Computed values

Within r²SCAN, GeSi2O6 in C222 (+2% uniaxial strain along [100]) is found to have a calculated smallest direct gap of 4.989 eV.
Zn2PI in P3m1 was studied in rSCAN, where its calculated smallest direct gap equals 1.128 eV.
Within HSE, HfGeSi2O8 in No. 119 is found to have a calculated smallest direct gap of 3.288 eV.
Sc2InN3 in No. 139 (+1.5% uniaxial strain along [110], other dimensions held) was studied in DFT-LDA, where its calculated smallest direct gap equals 0.455 eV.
2H-SnS2 in P-3m1 (+3% biaxial strain in the (0001) plane, other dimensions held) was studied in r²SCAN+D3(BJ), where its calculated smallest direct gap equals 1.727 eV. Experimentally, unstrained SnS2 (CdI2 type, P-3m1) has a smallest direct gap of 2.88 eV (single crystal, forbidden direct transitions, optical absorption).
Within PBEsol0, zinc blende CdSe in No. 216 (+2% biaxial strain in the (001) plane, other dimensions held) is found to have a calculated smallest direct gap of 1.709 eV. Experiment gives unstrained CdSe (sphalerite, F-43m) a band gap of 1.7 eV (300 K, direct).
B5AlP4As2 in Cm was studied in r²SCAN, where its calculated smallest direct gap equals 1.744 eV.
Cd2SnSiO6 in No. 146 (on the lattice of Mg2SnSiO6) was studied in HSE, where its calculated smallest direct gap equals 4.491 eV.
Zr4S5Se3 in No. 156 was studied in PBE+D3(BJ) (remark: doubtful: the gap is so narrow that the bands may be crossed or inverted), where its calculated smallest direct gap equals 0.696 eV.
Al5PAs4 in R3m (+1% biaxial strain in the (0001) plane) was studied in HSE, where its calculated smallest direct gap equals 2.670 eV.
Within GLLB-SC, LiOH in No. 129 (+0.75% uniaxial strain along [100]) is found to have a calculated smallest direct gap of 8.278 eV.
CuInC2O6 in No. 148 was studied in HSE, where its calculated smallest direct gap equals 2.131 eV.
Sr2HgGa2O6 in R-3m was studied in HSE06@PBE, where its calculated smallest direct gap equals 2.088 eV.
Mg2Zn3O5 in No. 44 (-1% biaxial strain in the (001) plane) was studied in HSE06@PBE, where its calculated smallest direct gap equals 3.220 eV. Measurements on Zn0.6Mg0.4O (alloy, wurtzite, P63mc) find an optical gap of 4.35 eV (film, 298 K, approximate, excitonic absorption edge, barrier layers, optical transmittance).
Within r²SCAN+D3(BJ), W2Mo2S7Se in No. 6 (-0.8% biaxial strain in the (001) plane) is found to have a calculated smallest direct gap of 1.521 eV.
B2Te5 in No. 87 was studied in GGA-PBE, where its calculated smallest direct gap equals 1.130 eV.